First-principles data

r2SCAN+rVV10 run on (001) face of silicon (2×1 structure, rest of the surface covered with H), band of the rock of SiH3 bonded to Ge (2 modes per cell) at the reacting site after the step SiH3CH3(g) → SiH3* + CH3* (at the two atoms of one dimer (bare Ge and bare Ge)), 2.4 nm² supercell (remark: the product may have lower forms) finished: harmonic wavenumber (intensity-weighted mean) = 508 cm-1, harmonic wavenumber with D in place of H = 380 cm-1
rev-vdW-DF2 run on amorphous SiO2 with 4.1 OH per nm², band of the Si-O stretch of OH bonded to Si (mixed with the bend of OH bonded to Si; motion of the slab's own bonds; the higher in wavenumber of 2 such; one mode per cell) at the reacting site after the step O-H* + HfCl4 → O-HfCl3* + HCl, 1.5 nm² cell (remark: such values missed their lab check in r2SCAN+rVV10; one small patch, and a learned potential made the glass; the product may have lower forms) finished: harmonic wavenumber = 1046 cm-1
HSE06 at r2SCAN's lattice run on monoclinic hafnia, pair made of a calcium substitutional on hafnium and a nitrogen substitutional on oxygen (Ca_Hf–N_O), charge 0, at a 3-fold site of O, C1 symmetry, local vibrational mode: the only one, mainly a stretch of O-N (remark: its lab check passed, but had no case like this) finished: harmonic wavenumber = 1100 cm-1
r2SCAN+rVV10 run on hydroxylated hexagonal La2O3(0001), with 10.0 OH per nm², band of the O-H stretch of OH bonded to three La (8 modes per cell), 1.2 nm² cell (remark: such values missed their lab check in r2SCAN+rVV10; one of several forms of this termination) finished: harmonic wavenumber (intensity-weighted mean) = 3782 cm-1, anharmonic wavenumber (Morse estimate) = 3593 cm-1, harmonic wavenumber with D in place of H = 2753 cm-1